YFe2Al (Pmma) | r²SCAN | K0: 90 GPa
monoclinic Cd2HgSe3 (Cc, monoclinic), silver at the cadmium position | r²SCAN+rVV10, against HSE06's band edges | acceptor level above the VBM: 0.18 eV | depth of the defect's deepest level from the nearer band edge: 0.18 eV | defect emission peak energy: 0.66 eV | classical energy barrier to non-radiative capture at the defect: 1.10 eV